DFT results

crystal & space group & method & result \\
\hline
Ca2GeSiN4 & I-4 & DFT-r2SCAN & in-plane (ab) hole effective mass 2.4 m₀; hole mass parallel to the c-axis 1.3 m₀ \\
triiron aluminide & Immm & DFT-r2SCAN & resistivity–mean free path product along the worst axis 11.7 ×10⁻¹⁶ Ω m²; transport spin polarisation 68 % \\